Computed values

(Ca, Ti)-codoped w-Al0.75Sc0.25N with Ca on 8.33% and Ti on 8.33% of cation sites, unstressed, disorder represented by a single Al28Sc12Ti4Ca4N48 quasirandom cell by r²SCAN+rVV10 → average Bader charge of Sc 1.89 e
non-polar orthorhombic (Pbcn) Hf0.5Zr0.5O2 with Sc on 3.12% of the cation sites and F on 1.56% of the anion sites, stress-free, one quasi-random Zr16Hf15ScO63F cell by r²SCAN+rVV10 → average Bader charge of Sc 2.15 e, average Bader charge of Hf 2.74 e, average Bader charge of Zr 2.70 e, average Bader charge of O -1.36 e, average Bader charge of F -0.82 e
non-polar orthorhombic (Pbcn) HfO2 with Sc on 6.25% of the cation sites and V on 6.25% of the cation sites, stress-free, one quasi-random Hf28Sc2V2O64 cell by r²SCAN+rVV10 → average Bader charge of Sc 2.14 e, average Bader charge of Hf 2.73 e, average Bader charge of V 2.39 e, average Bader charge of O -1.34 e